Calculated properties

r²SCAN+U predicts that barium indium molybdenum fluoride (BaInMoF₆) (P3̄) (remark: Some of its fitted couplings may be false, so none of these values can be relied on) has a Neel temperature of 0.92 K, a mean field temperature of 1.1 K, a Curie Weiss temperature of -0.28 K, a magnon bandwidth of 0.23 meV, a fastest magnon speed of 0.091 km/s and a slowest magnon speed of 0.08 km/s.

r²SCAN predicts that Zr2Ta (C2/m) has a plasma frequency of 3.63 eV, a rms Fermi velocity of 3.52 ×10⁵ m/s, a resistivity times mean free path of 14.3 ×10⁻¹⁶ Ω m², a lowest plasma frequency of 2.81 eV, a highest plasma frequency of 4.27 eV and a resistivity times mean free path along best axis of 10.6 ×10⁻¹⁶ Ω m².

r²SCAN predicts that intermetallic Y₃Rh₈Bi (R3m) has a volume of 18 Å³ per atom.

r²SCAN gives intermetallic MgNi (P6₃/mmc) a nearest neighbours (Ni–Ni) of 2.36 Å, a nearest neighbours (Mg–Ni) of 2.50 Å and a nearest neighbours (Mg–Mg) of 2.83 Å.

r²SCAN predicts that NH₄KI₂ (I4₁/amd) has an electrons per atom (filled shells, K 3p) of 6.0, a band centre from the valence band top (filled shells, K 3p) of -12.39 eV, an electrons per atom (filled shells, N 2p) of 4.2, a band centre from the valence band top (filled shells, N 2p) of -8.44 eV, an electrons per atom (filled shells, H 1s) of 0.5 and a band centre from the valence band top (filled shells, H 1s) of -8.44 eV.

r²SCAN+rVV10 shifted to the HSE06 gap gives Cu₆Br₅Cl (P3m1) a refractive index at long wavelengths of 2.10, an electronic permittivity of 4.42, a refractive index at 589 nm of 2.18, a birefringence at long wavelengths of 0.057, a birefringence at 589 nm of 0.078 and an onset of direct absorption at 1 per μm of 2.68 eV.

r²SCAN+U+rVV10 shifted to the HSE06 gap predicts that potassium nickel chloride (K₂NiCl₆) (Fm3̄m) has a direct absorption at 589 nm of 0.23 per μm and an efficiency of an ideal solar cell 0.5 μm thick by direct absorption of 12.8 %.

r²SCAN+rVV10 predicts that C₁₅H₁₀O₂ (P1̄) has a distance to the next valence band of 0.36 eV.